Simulation summary

At the hybrid DFT (HSE06) level, Li4CrSbO6 [C2] shows a calculated Eg of 4.94 eV.

According to DFT (r2SCAN), Al4 Ir3 La2 Ni1 [P-4m2, #115] has a bulk resistivity times mean free path along the axis where the product is largest of 24.1 ×10⁻¹⁶ Ω m².

According to DFT (r2SCAN), Al4 Pd2 Sc3 [C2/m, #12] has a heat of formation of -0.73 eV/atom.

According to r2SCAN shifted to the HSE06 gap, Ag2Cd3(P2O7)2 [P-1] has a n(589 nm) at 57° from the b axis of 1.76, an index of refraction at 42° to the a-axis for a wavelength of 589 nm of 1.77 and an index of refraction at 589 nm for light polarized 24° from the c-axis of 1.78.

According to DFT (r2SCAN), La7Co2Ga2 [Cmmm] has an average Bader volume per La atom of 28.4 Å3, an average Bader volume per Co atom of 25.8 Å3 and an average Bader volume per Ga atom of 34.2 Å3.

At the DFT (r2SCAN) level, As1 Ge1 Rh2 Sr1 [I4mm, #107] shows a DOS(EF) of 0.52 per eV per atom.

According to DFT (r2SCAN), ordered TiTa2.5Nb0.5 [I4/mmm, #139] has a size of the spin moment per titanium atom with spin-orbit interaction included of 0.55 Bohr magnetons and a size of the spin moment per niobium atom with spin-orbit interaction included of 0.16 Bohr magnetons.

According to r2SCAN+rVV10, Ba2 Ge1 S4 [P21/m, #11] has a me*[010] of 0.51 m0, an effective electron mass at 4° to the [10−1] direction of 0.73 m0 and an effective electron mass at 13° to the [101] direction of 4.5 m0.

At the r2SCAN+rVV10 level, Ge2 I1 La3 S8 [C2/c, #15] shows a heat of formation of -1.62 eV/atom.

According to r2SCAN+rVV10, Br4 H2 Pt1 [P-1, #2] has a m*_DOS (electrons) of 1.8 m0, a conduction band effective density of states Nc at room temperature of 6.3e+19 cm^-3, an energy separation between the two lowest conduction bands of 2.38 eV, a hole effective mass mh* of 1.7 m0, a density of states effective mass of holes of 3.7 m0 and an effective density of states at the valence band edge at room temperature of 1.8e+20 cm^-3.

At the DFT (r2SCAN) level, Al4 Ba1 La1 [F-43m, #216] shows a 450 nm reflectance of 58 %, a 550 nm reflectance of 57 %, a 633 nm reflectance of 59 % and a 650 nm reflectance of 60 %.

At the DFT (r2SCAN) level, Cu5 Ge1 Zn2 [I4/mmm, #139] shows a L* (CIELAB colour) of 87, a CIELAB a* of -2, a CIELAB b* of 14 and a C* of 14.

At the r2SCAN+rVV10 level, Au1 Ba2 Ga1 [R3m, #160] shows a barium 5d density of states at the Fermi energy per eV per barium atom of 0.66, a gold 5d density of states at the Fermi energy per eV per gold atom of 0.071, a gallium 4s density of states at the Fermi energy per eV per gallium atom of 0.031 and a gallium 4p density of states at the Fermi energy per eV per gallium atom of 0.71.

At the r2SCAN+rVV10 level, Ca4 P2 Te1 [I-42d, #122] shows an average Bader volume per Ca atom of 14.4 Å3, an average Bader volume per P atom of 38.4 Å3 and an average Bader volume per Te atom of 43.9 Å3.

At the DFT (r2SCAN) level, B2 Ba2 K1 Na1 O6 [C2/m, #12] shows an electric field gradient (EFG) Vzz at boron nuclei of 2.62 ×10²¹ V/m², an EFG asymmetry parameter η at the B site of 0.05, a magnitude of the B quadrupole coupling constant of 2.57 MHz and a highest ν_NQR(B) of 1.29 MHz.

At the r2SCAN+rVV10 level, C10H8Br2HgN2S2 [C2/c, #15] shows a N 2p orbital occupancy per atom of 3.6, a centroid of the occupied N 2p PDOS (E_VBM = 0) of -4.04 eV, a H 1s orbital occupancy per atom of 0.7, a centroid of the occupied H 1s PDOS (E_VBM = 0) of -5.78 eV, a Hg 5d orbital occupancy per atom of 9.9 and a centroid of the occupied Hg 5d PDOS (E_VBM = 0) of -5.22 eV.